- Y3AlO6 in Cmc21, orthorhombic: DFT-HSE06 calculated direct band gap 6.22 eV, calculated Eg^SOC 6.07 eV
- SrCu2S2 in I41/amd: DFT-HSE06 calculated direct band gap 3.07 eV, calculated Eg^SOC 3.06 eV
- Y2Hf2O5Se2 in I4/mmm, tetragonal: DFT-HSE06 calculated direct band gap 3.04 eV, calculated Eg^SOC 2.88 eV